Calculated properties

When the reaction Ti* + TaF5(g) → [1 Ta in Ti's place, with 1 F adsorbed]* + TiF4(g) at a top Ti atom (originally bonded to 5 O) on (110) face of rutile TiO2 without adsorbates (1.15 nm² cell) is calculated with rev-vdW-DF2//r2SCAN+rVV10 (remark: not checked against measurements; sensitive to the slab's thickness), the ΔE_conv is -0.68 eV.